When the gas-phase protolysis ScH2Br + H2 → ScH3 + HBr is calculated with collision-limit rate theory on CCSD(T)//ωB97X-D3(BJ) (remark: the same calculation in ωB97M-V missed its lab check on rates; no saddle was found, and the real rate may be far lower), the decadic logarithm of an upper limit on the reaction rate constant in cm³ per molecule per second at 100 °C in the high-pressure limit is -40.4, the decadic logarithm of an upper limit on the reaction rate constant in cm³ per molecule per second at 200 °C in the high-pressure limit is -33.7, the decadic logarithm of an upper limit on the reaction rate constant in cm³ per molecule per second at 300 °C in the high-pressure limit is -29.4 and the decadic logarithm of an upper limit on the reaction rate constant in cm³ per molecule per second at 400 °C in the high-pressure limit is -26.3.